Simulation summary

r²SCAN run on MnCo3Al2 in No. 164, (10-11) facet, Mn2Al termination above 3 Co finished: work function φ = 4.11 eV
r²SCAN run on Ho3Ag4Sn4 in Immm, (001) surface, ending in HoSn2 over Ho finished: work function φ = 4.60 eV